Simulation summary

BaSrZrRuO6 in F-43m / PBE (remark: doubtful: it includes the strain energy of another functional's geometry) / Sr2ZrRuO6–Ba2ZrRuO6 mixing energy (I4/m endmembers as reference) 7.619 meV atom⁻¹